Computed values

| Formula | Symmetry | Functional | Remark | Energy per atom referenced to the P63/m structure [meV atom⁻¹] |
|---|---|---|---|---|
| cubic Ge3N4 | I-43d | PET-MAD-S 1.6 (machine-learned potential) | - | 61.24 |
| γ-Si3N4 | Fd-3m | PBE+D3(BJ) | doubtful: it includes the strain energy of another functional's geometry | 73.95 |